HfSiO4 (I41/amd) by PBE0@PBE => calculated band-gap energy 8.19 eV; vs lab value: HfSiO4 (amorphous): band gap = 6.0 eV
tausonite (strontium titanium trioxide), neutral Sr vacancy, supercell size: 40 atoms by PBEsol => average displacement of first-nearest-neighbor atoms away from the defect site 0.082 angstrom, largest displacement of a host atom 0.082 angstrom
AlIn3O6 (R3) by LDA => mean atomic volume 11.3 Å³/atom
SnSi5C6 (P3m1) by PET-MAD-S 1.6 (machine-learned potential) => formation enthalpy -0.06 eV per atom